First-principles data

At the the study of adsorption in HSE06+D4 (starting from r2SCAN's structures) level, the (110) face of monoclinic In2Ge2O7 shows an E_ads of OH (HSE06+D4) of 1.95 eV.